Simulation summary

When hexagonal MgHf₂B₆ [P6/mmm, No. 191] is calculated with HSE06, the elastic stiffness constant C33 is 445.5 GPa, the elastic stiffness constant C44 is 201.5 GPa, the Poisson's ratio (Hill) is 0.133, the polycrystalline longitudinal sound velocity is 7.816 km s⁻¹, the polycrystalline transverse sound velocity is 5.087 km s⁻¹ and the θ_D from elastic constants is 777.0 K.

We ran AM05 on tetragonal SrRu₂BGe₂ [P4/mmm, No. 123] and found that its V/N is 16.2 Å³/atom.

We ran DSH+SOC on tetragonal LuSi₂NbO₈ [I4̄, No. 82] (at the lattice parameters of ScSi₂NbO₈) and found that its calculated bandgap is 5.47 eV.

When trigonal Mo₂STe₃ [P3̄m1, No. 164] ((0001)-plane biaxial strain: -3%) is calculated with LDA, the V/N is 21.2 Å³/atom.

We ran LDA on GeSi3 [R3m] and found that its calculated bandgap is 0.40 eV.

We ran r2SCAN on orthorhombic YCu₃Si₂ [Cmmm, No. 65] and found that its heat of formation is -0.41 eV per atom.

When rhombohedral BaTiO₃ [R3m, No. 160] ((112̄0)-plane biaxial strain: -1.6%) is calculated with LDA, the calculated smallest valence-to-conduction band gap at the same k-point is 2.121 eV. In experiments on unstrained BaTiO3 (P4mm), the smallest direct gap is 3.05 eV (298 K, optical absorption).

We ran mBEEF on tetragonal Ga₂AlAsSb₂ [I4̄m2, No. 119] (uniaxial strain ∥ [110]: -3%) and found that its V/N is 21.1 Å³/atom.

We ran HISS+SOC on orthorhombic Cs₂AgAuTiS₄ [C222, No. 21] (pressurized to 1.5 GPa) and found that its V/N is 26.5 Å³/atom.

When rhombohedral RbBaSrTlI₆ [R3, No. 146] is calculated with PET-OMAD-S+D3(BJ) (machine-learned potential) (remark: doubtful: it relaxed to a cell whose proportions differ from the given one's by over 8%), the heat of formation is -1.72 eV per atom.

We ran DD-r2SCANH on rhombohedral MgGa₂SiO₆ [R3, No. 146] and found that its calculated smallest valence-to-conduction band gap at the same k-point is 7.340 eV.

When CdHg3TeSe3 [Cm] is calculated with PBEsol (remark: without LO-TO splitting), the highest optical phonon frequency at Γ is 181 cm⁻¹.